Within r²SCAN+rVV10, a free-standing (011) film of 3 cation layers cut from non-polar orthorhombic (Pbcn) Hf0.5Zr0.5O2 (indexed on a 4.9 × 5.7 × 5.2 Å cell, Hf and Zr in alternate planes, bare) (remark: not checked against measurements; it may have no barrier to the lower form; only metastable) is found to have an effective coordination number (ECoN) of cation layer 1 from the higher-vacuum-level surface of 4.3, an effective coordination number (ECoN) of cation layer 2 from the higher-vacuum-level surface of 5.3 and an effective coordination number (ECoN) of cation layer 3 from the higher-vacuum-level surface of 4.3.

Within r²SCAN+rVV10, a free-standing (011) film of 8 cation layers cut from monoclinic (P21/c) ZrO2 (with 1 HCl taken up on each face per 38 Å² cell) (remark: not checked against measurements) is found to have a mean effective coordination number CN_eff for cation plane 1 from the top surface and its counterpart from the bottom surface of 5.9, a mean effective coordination number CN_eff for cation plane 2 from the top surface and its counterpart from the bottom surface of 6.7, a mean effective coordination number CN_eff for cation plane 3 from the top surface and its counterpart from the bottom surface of 6.8 and a mean effective coordination number CN_eff for cation plane 4 from the top surface and its counterpart from the bottom surface of 6.7.

a free-standing (-101) film of 8 cation layers cut from monoclinic (P21/c) HfO2 (at +1.5% biaxial strain, bare) was studied in r²SCAN+rVV10 (remark: not checked against measurements), where its mean effective coordination number CN_eff for cation plane 1 from the top surface and its counterpart from the bottom surface equals 4.8, its mean effective coordination number CN_eff for cation plane 2 from the top surface and its counterpart from the bottom surface equals 6.7, its mean effective coordination number CN_eff for cation plane 3 from the top surface and its counterpart from the bottom surface equals 7.0 and its mean effective coordination number CN_eff for cation plane 4 from the top surface and its counterpart from the bottom surface equals 6.8.